Computed values

## VWSn (space group Cmcm)
r2SCAN results
total magnetic moment per atom: 0.42 μB/atom

## Fe4AlSi3 (space group P4/mmm)
r2SCAN results
total magnetic moment per atom: 0.00 μB/atom

## cubic NiZnAs (space group F-43m)
revTPSS results
total magnetic moment per atom: 0.00 μB/atom

## cubic Mg$_{4}$Al$_{6}$OS$_{12}$ (space group I-43m)
r2SCAN results
total magnetic moment per atom: 0.00 μB/atom

## rhombohedral Sc$_{5}$Se$_{6}$S$_{2}$ (space group R-3m)
r²SCAN+rVV10 results
total magnetic moment per atom: 0.00 μB/atom

## orthorhombic Hf$_{4}$Si$_{5}$Se (space group Cmcm)
r2SCAN results
total magnetic moment per atom: 0.00 μB/atom

## orthorhombic NiHg$_{3}$ (space group Cmmm)
r2SCAN results
total magnetic moment per atom: 0.00 μB/atom

## orthorhombic Ac$_{4}$Ni$_{3}$Ir (space group Pmm2)
r2SCAN results
total magnetic moment per atom: 0.00 μB/atom

## hexagonal AlNbO$_{3}$ (space group P-6m2)
r2SCAN results
total magnetic moment per atom: 0.00 μB/atom

## triclinic Lu$_{4}$Sn$_{3}$O$_{12}$ (space group P-1)
HSE06 results
total magnetic moment per atom: 0.00 μB/atom

## monoclinic HgPt$_{4}$Te$_{3}$ (space group Pm)
r²SCAN-L results
total magnetic moment per atom: 0.00 μB/atom

## triclinic Ag$_{7}$ZnMnGa$_{7}$O$_{8}$S$_{8}$ (space group P1)
r2SCAN results
total magnetic moment per atom: 0.00 μB/atom